Calculated properties

Q: What does r2SCAN+rVV10 give for triclinic AgTaSb2Te6 (space group P1, #1)?
A: The ρ_calc is 7.23 g/cm^3, the decomposition energy (negative if stable) is 68 meV atom⁻¹, the cohesive energy of the solid is 3.35 eV/atom and the density of states at the Fermi level is 0.29 per eV per atom.

Task: estimate the r2SCAN+U result for triclinic Cu2B2O5 (space group P-1, #2).
Answer: ρ_calc 4.32 g/cm^3 and decomposition energy (negative if stable) 85 meV atom⁻¹

Task: estimate the r2SCAN meta-GGA result for hexagonal YZrO2N (space group P63cm, #185).
Answer: magnetic moment 0.00 μB/atom

Task: estimate the r2SCAN meta-GGA result for the (331) surface of cubic MnCoIrSi (space group F-43m, #216).
Answer: surface energy per unit area 2.23 J/m2

Task: estimate the r2SCAN meta-GGA result for orthorhombic CaVC (space group Pnma, #62).
Answer: cell volume per atom 18.8 A^3/atom

Task: estimate the r2SCAN meta-GGA result for tetragonal WSi (space group P4/nmm, #129).
Answer: formation energy per atom -0.23 eV/atom

Q: What does r2SCAN meta-GGA give for NiPd6Hg5 (space group P4/mmm)?
A: The ρ_calc is 14.04 g/cm^3, the decomposition energy (negative if stable) is 33 meV atom⁻¹, the cohesive energy of the solid is 2.81 eV/atom and the density of states at the Fermi level is 0.32 per eV per atom.

Task: estimate the DD-r2SCANH with spin-orbit coupling result for orthorhombic Li5CuO3 (space group Cccm, #66).
Answer: smallest vertical gap relative to the band gap Eg, both from DD-r2SCANH 0.00 eV

Q: What does r2SCAN meta-GGA give for orthorhombic SrNiN (space group Cmcm, #63)?
A: The elastic shear modulus is 32 GPa and the Young's modulus of elasticity is 82 GPa.

Q: What does r2SCAN meta-GGA give for monoclinic Rb4WS5 (space group P21, #4)?
A: The magnetic moment is 0.00 μB/atom.

Task: estimate the r2SCAN meta-GGA result for trigonal Mg3NiAlMo6N12 (space group P312, #149).
Answer: bulk modulus B0 262 GPa

Q: What does HSE06+D3 give for cubic K4NaBi11Fe12O38 (space group F-43m, #216)?
A: The calculated smallest direct band-gap energy Eg,dir is 2.69 eV, the ρ_calc is 6.62 g/cm^3 and the decomposition energy (negative if stable) is 105 meV atom⁻¹.